crystal & case & theory & result \\
\hline
first intermediate in the aqueous cleavage of the Si-Ge bond of Si(OH)2-Ge on an edge of a ten-atom cage cut from silicon and capped with H, as on a (100) face, with Si elsewhere (a cluster model of SiGe) by OH⁻ & 3 further explicit waters, etchant at 1 mol/L, associative path; at this point: adduct & ωB97M-V/SMD//B3LYP-D4 & Si-Ge Wiberg bond order (bond to the leaving group) 0.61; partial charge on the central Si from IAO population analysis 1.31 e; leaving Ge atom charge (IAO) -0.27 e \\
second transition structure for HO$_{2}$⁻ oxidation of the Si-Ge bond in water, Si(GeH$_{3}$)(OH)$_{2}$-GeH$_{3}$ cluster representing SiGe & no further explicit waters, etchant at 1 mol/L, multistep oxidation; at this point: Ge-O forms, Si-Ge breaks, O-O breaks and H transfer & ωB97M-V/SMD//B3LYP-D4 & Si-Ge Wiberg bond order (bond to the leaving group) 0.62; partial charge on the central Si from IAO population analysis 1.35 e; leaving Ge atom charge (IAO) 0.11 e \\
intermediate in the aqueous oxidation of the Si-Ge bond of SiH2(OH)-GeH3 (a cluster model of SiGe) by H2O2 with HCl & 3 further explicit waters, etchant at 1 mol/L, its parts already together, multistep oxidation; at this point: adduct & ωB97M-V/SMD//B3LYP-D4 & Si-Ge Wiberg bond order (bond to the leaving group) 0.96; partial charge on the central Si from IAO population analysis 0.83 e; leaving Ge atom charge (IAO) 0.18 e \\
first TS in the Si-Ge bond-breaking reaction of OH⁻(aq) with the SiGe model cluster Si(OH)$_{3}$-Ge(GeH$_{3}$)$_{3}$ & 3 further explicit waters, etchant at 1 mol/L, associative path; at this point: Si-O forms & ωB97M-V/SMD//B3LYP-D4 & Si-Ge Wiberg bond order (bond to the leaving group) 0.83; partial charge on the central Si from IAO population analysis 1.59 e; leaving Ge atom charge (IAO) -0.23 e; forming-bond Si–O Wiberg index 0.22 \\